DFT results

At the BEEF-vdW on rev-vdW-DF2 geometries level, an ordered monolayer of the thiol C6HF5S (R-SH → RS* + ½ H2, R = pentafluorophenyl) on pristine (111) facet of Au (3.43 molecules per nm², 2 per cell) (remark: not checked against measurements; without the herringbone reconstruction) shows a substrate work function before coating of 5.37 eV.
According to rev-vdW-DF2, an ordered monolayer of the thiol C11H24S (R-SH → RS* + ½ H2, R = undecyl) on pristine (111) facet of Cu (3.64 molecules per nm², 1 per cell) (remark: not checked against measurements) has a substrate work function before coating of 5.07 eV.